First-principles data

| compound | case | functional | remark | bulk-to-segregation-site energy difference for the solute, substitutional in bulk RhAl as reference (negative = exothermic segregation) [eV] |
|---|---|---|---|---|
| Ru substituting for Rh at the Σ5 (310)[001] symmetric tilt grain boundary in RhAl with the CsCl structure | substituting on the most open Rh site, one solute atom per 0.84 nm² | r2SCAN | not checked against measurements | 0.21 |